First-principles data

calcite LuBO3 by DFT (PBEsol) -> B_0 155 GPa
AlInSc2N4 (R3m), (0001) plane strained biaxially by +1.5% by DD-r2SCANH -> theoretical lowest direct band-gap energy E_dir 2.900 eV
cubic CaSiO3 perovskite (Pm-3m) by MACE-MPA-0 (machine-learned potential) -> ΔH_f -2.94 eV/atom; vs expt.: CaSiO3 (β, wollastonite, triclinic, P-1): formation enthalpy -1583 kJ/mol (298 K)
Rh2MnSc (P4/mmm) by revTPSS -> density of electronic states g(E) within roughly 0.4 eV on either side of the Fermi level 0.506 states/eV per atom, spin polarisation near the Fermi level 42.07 %, largest local spin magnetic moment μ_spin 3.686 μB
Mo3Ti3Sb2 (R32) by r2SCAN meta-GGA -> ΔH_f -0.36 eV/atom
ZrGaAl2 (I4/mmm) by HSE06 hybrid DFT -> volume 17.5 Å³/atom
TiSiC2 (P3m1), at 12 GPa by r2SCAN meta-GGA -> volume 11.0 Å³/atom
ordered Sn0.25Ge1.75C (P3m1), uniaxial [11-20] strain of +1%, laterally clamped by GFN1-xTB (tight binding) -> density of electronic states g(E) within roughly 0.4 eV on either side of the Fermi level 0.133 states/eV per atom, E(ε) − E(0) 0.767 meV atom⁻¹, uniaxial stress (+ tensile, − compressive) 1.576 GPa
Zn2Be2TeSe3 (Pm), (100) plane strained biaxially by -1% by HSE12 -> theoretical energy gap 2.63 eV
VNb5 (C2/m) by DFT (PBEsol) (remark: without LO-TO splitting) -> top zone-centre optical mode 206 cm^-1
HgMg3Te4 (Amm2), +2% uniaxial strain along [001], other dimensions held by DFT (PBEsol) -> E(ε) − E(0) 1.907 meV atom⁻¹, uniaxial stress (+ tensile, − compressive) 0.904 GPa
Ti4C3N (Pm-3m) by DFT (PBEsol) -> B_0 278 GPa